Computed values

Crystal  Symmetry  System  Theory  Remark  Result
ordered InSe₀.₅S₀.₅  -  two-dimensional (2D) nanosheet, +1.5% biaxial strain in its plane  r2SCAN meta-GGA  -  harmonic mean of the directional hole effective masses 3.233 m_e
WSeO6  P4mm  -  PET-OMAD-S (machine-learned potential)  without LO-TO splitting  highest Γ-point phonon frequency 985 1/cm
PbPd2O3  Cmmm  at 8 GPa  DFT (PBEsol)  -  computed bandgap 0.00 eV
TiSiO₄ (titanium orthosilicate)  #166  at 2 GPa  DFT (PBE)  -  harmonic mean of the directional hole effective masses 1.143 m_e
IrCoSi₄  #166  -  DFT-LDA  -  electronic DOS in a window of about ±0.2 eV centered on the Fermi energy 0.346 states/eV per atom
ordered Mg₀.₃₇₅Cd₀.₃₇₅Zn₀.₂₅O  #25  +3% biaxial strain in the (001) plane, other dimensions held  r2SCAN meta-GGA  -  average nearest-neighbor distance 2.163 Å; minimum first-shell coordination distance d_min of Mg 2.118 Å; largest Mg–ligand distance in the first coordination shell 2.404 Å
Sr₂HfPbO₆  #38  on the lattice of Sr2HfTiO6  DFT-LDA  -  average nearest-neighbor distance 2.106 Å; mean distance d_avg of the 4 nearest atoms from the Pb site 2.011 Å
La2MnFeO6  Fm-3m  -  PET-OMat-S (machine-learned potential)  -  longitudinal sound velocity v_l (polycrystalline) 5.271 km s⁻¹; transverse acoustic velocity v_T in polycrystalline form 2.841 km s⁻¹; elastic Debye temperature θ_D 411.1 K